| crystal | symmetry | case | theory | result |
|---|---|---|---|---|
| PtGa intermetallic | P213 | (1 0 0) face | PET-MAD, on a structure that it relaxed and DFT didn't | MLIP adsorption energy E_ads of O at the MLIP-relaxed geometry 0.61 eV; energy of adsorption of CO from a machine-learning force field (MLFF) at the MLFF-relaxed geometry -1.55 eV; oxygen adsorption energy minus CO adsorption energy, relaxed and evaluated with a machine-learning interatomic potential 2.16 eV |
| Heusler SnCuRh2 | - | (1 1 0) face | PET-MAD, on a structure that it relaxed and DFT didn't | MLIP adsorption energy E_ads of O at the MLIP-relaxed geometry 0.75 eV; energy of adsorption of OH from a machine-learning force field (MLFF) at the MLFF-relaxed geometry 0.05 eV; oxygen adsorption energy minus OH adsorption energy, relaxed and evaluated with a machine-learning interatomic potential 0.69 eV |
| RhInSn | Fmmm | (010) surface | PET-MAD, on a structure that it relaxed and DFT didn't | MLIP adsorption energy E_ads of O at the MLIP-relaxed geometry 0.28 eV; energy of adsorption of CO from a machine-learning force field (MLFF) at the MLFF-relaxed geometry -1.34 eV; oxygen adsorption energy minus CO adsorption energy, relaxed and evaluated with a machine-learning interatomic potential 1.61 eV |